At the DD-PBE0 on HSE06 geometries level, the Sr–Sr complex (Sr$_{Hf}$–Sr$_{Hf}$) in ferroelectric orthorhombic HfO$_{2}$ (charge 0, spin 1, about C1 symmetry, nucleus: Sr with 8 O at 2.31 to 3.09 Å, part of the defect, 3.35 Å from the atom with the most spin) (remark: the electron may be partly the host's own; the isotropic part lacks core polarization) shows an isotropic ⁸⁷Sr hyperfine coupling constant of 0.04 MHz and a dipolar hyperfine coupling constant T of ⁸⁷Sr (A∥ = a$_{iso}$ + 2T) of -0.03 MHz.